Crystal & Space group & Method & B0 [GPa] \\
\hline
Mo2CoPt5 & Amm2 & SevenNet-0 (machine-learned potential) & 239 \\
Ca2CrMoO8 & I-4m2, #119 & DFT (r2SCAN) & 81 \\